Simulation summary

Within PBE, tetragonal NaAlGe (space group P4/nmm, No. 129) is found to have a DOS within ~0.4 eV of E_F of 0.162 states/eV per atom. Within PBEsol, the (101) facet of tetragonal NiIn2 (space group I4/mcm, No. 140) (6.3-Å-thick slab) is found to have a theoretical energy gap of 0.00 eV.